Calculated properties

* Ru4Ir5 (I4/mmm): r2SCAN meta-GGA L* (CIELAB colour) 89, color coordinate a* 1, b* 0.00, colour coordinate C* (CIELAB) 1
* NaBeInBr4 (P21/m): r2SCAN+rVV10 avg. Bader vol. (Na) 10.1 Å³, avg. Bader vol. (Be) 2.1 Å³, avg. Bader vol. (In) 30.6 Å³, avg. Bader vol. (Br) 38.0 Å³